First-principles data

formula	space group	method	result
Ni2SrGe2	I4/mmm	r2SCAN	reflectance at 450 nm 46 %; reflectance at 550 nm 43 %; reflectance at 633 nm 37 %; reflectance at 650 nm 37 %
Y3Ru2Sn	P4/mmm	r2SCAN	ε2^inter(3 eV) 14; ε2^inter(5 eV) 6.6
Ti2VW	F-43m	r2SCAN	magnetic moment per atom 0.6 μB/atom
SrRbSbCl6	P312	r²SCAN+rVV10	E_form -1.9 eV/atom
MnZn3Se4	I-42m	r2SCAN	elastic tensor component C11 82.4 GPa; elastic tensor component C12 51.3 GPa; elastic tensor component C13 51.5 GPa; elastic tensor component C33 82.7 GPa; elastic tensor component C44 34.2 GPa; elastic tensor component C66 34.3 GPa
CoHf2As2	P6_3/mmc	r2SCAN	ε′(633 nm) 3.4; imaginary part of the dielectric function at 633 nm 26
AgTl3Na4O8	C2/m	r2SCAN	formation energy relative to the convex hull 28 meV/atom; cohesive energy 3.34 eV/atom; mass density 7.32 g/cm3; formation energy E_f calculated with spin–orbit coupling (SOC) -1.069 eV/atom
DyPdGe	Imm2	r2SCAN	bulk modulus 109 GPa
Ir2CoLuB2	Cmmm	r2SCAN	ε2^inter(3 eV) 14; ε2^inter(5 eV) 7.4
C18H13ClN2O2	P-1	r²SCAN+rVV10	energy offset between the first and second valence bands 0.10 eV
tin(IV) sulfate	C2/m	r²SCAN+rVV10	O 2p PDOS per atom integrated over occupied states 4.8; O 2p-band center vs. VBM (occupied states) -2.65 eV
Pt5Pd5Sr2	Pmmm	r2SCAN	hyperbolic bandwidth 0.00 eV; average interband contribution to Im(ε) in the 800–2500 nm range 39